Computed values

LuIn₅C₃At₆ (P31m) by PET-MAD-S 1.6 (machine-learned potential) (remark: doubtful: it includes the strain energy of another functional's geometry) -> E_mix (ref. Lu₂CAt₂ and In₂CAt₂, both P3̄m1) -9.110 meV atom⁻¹